Computed values

When Hf2Sb3Te in Pnnm is calculated with r²SCAN+rVV10, the formation energy is -0.52 eV per atom.
We ran r2SCAN on HfZr2Pt9 in P4/mmm and found that its volume is 16.2 Å³ per atom.
We ran r²SCAN+rVV10 on InIrO4 in P21/c and found that its shear modulus is 84 GPa and its Young's modulus is 222 GPa.
We ran r2SCAN on the Li2Mg2Ag5(011) surface in P-1 and found that its work function is 3.32 eV.
When Ag2CdSiTe3Se in P1 is calculated with r2SCAN, the volume is 30.1 Å³ per atom.
We ran r2SCAN on the HfSe(0001) surface in P-6m2 and found that its surface energy is 1.47 J/m².
We ran r2SCAN on the Sc4TiN4(0001) surface in R-3m and found that its surface energy is 1.69 J/m².
We ran the study of a defect in HSE06 (with r²SCAN+rVV10's lattice and size correction) on In at the Ge position (In_Ge) in ordered GeSe0.25S0.75 in P-1 and found that its defect's donor level by HSE06, below the conduction-band bottom is 1.15 eV, its defect's acceptor level by HSE06, above the valence-band top is 0.64 eV and its defect's deepest level by HSE06, from the nearer band edge is 0.64 eV.
When Ag2AlBSe4 in I-4 is calculated with r2SCAN, the volume is 21.8 Å³ per atom.
When a P interstitial (P_i) in TaRu3 in P-6m2 is calculated with r2SCAN (remark: with the framework broken), the binding energy of one added P atom is 0.10 eV.
When the hexagonal gadolinium sesquioxide(0001) surface (on: cation) is calculated with r2SCAN, the adsorption energy of H2O on a metal or metalloid ion is -0.64 eV, the adsorption energy of NH3 on a metal or metalloid ion is -0.66 eV and the adsorption energy of H2O on a metal or metalloid ion less that of NH3 is 0.02 eV.
When Sr24HfTi7O40 in I-4m2 is calculated with r²SCANh, the magnetic moment is 0.00 μB per atom.